Q: What does r2SCAN give for a Ga atom (neighbours O at 1.86, 1.87, 1.92 and 1.93 Å; H at 1.74 Å; nearest metal Ga at 2.89 Å; 1.74 Å from the defect) at an O vacancy holding one H (charge 0; as H on metal; the missing O was bonded to 2 Ga and 2 Zn; nearest metals Zn at 1.8 Å, Ga at 1.9 Å, Ga at 2.0 Å, Zn at 2.2 Å and Ga at 3.3 Å) in amorphous Ga-Zn-O with Ga:Zn = 5:1 (remark: not checked against measurements; a learned potential made the glass; it may ionize in a larger cell; this method's Ga and In couplings were 30 to 70% too small in two measured radicals; the isotropic part lacks core polarization; this form is never the stable one in HSE06)?
A: The Ga-69 isotropic HFCC is 226 MHz, the ⁶⁹Ga hyperfine tensor eigenvalue closest to zero is 213 MHz, the intermediate-magnitude principal value of the ⁶⁹Ga hyperfine tensor is 215 MHz and the largest-magnitude ⁶⁹Ga A-tensor principal component is 249 MHz.